Calculated properties

* α-quartz SiO2(10-10) with 7.6 vicinal silanols per nm², after replacing 5.3 OH per nm² by F, reaction OH(surface) + 1/2 F2(g) → F(surface) + 1/2 O2(g) + 1/2 H2(g), A = 1.31 nm² per surface cell: r²SCAN+rVV10 (remark: not checked against measurements) average reaction energy from zero to this coverage -0.56 eV